Formula & Space group & Functional & Mass density [g/cm³] & Energy relative to competing phases [meV per atom] & Atomization energy per atom [eV atom⁻¹] \\
\hline
CsPbBi & No. 19 & DFT (r2SCAN) & 6.29 & 47 & 2.30 \\